{"formula": "Ti3Ta2NbRu6", "sg": "I4/mmm", "case": "Vac(Ta)⁰ center, 24-atom supercell, elemental reference states", "xc": "DFT-PBEsol", "formation energy [eV]": 1.7}
{"formula": "Sr2CaSnTe4", "sg": "P2/m", "case": "Bi(Sn) center, on 1 of 4 sublattice sites", "xc": "DFT-PBEsol", "substitution energy [eV]": 1.3}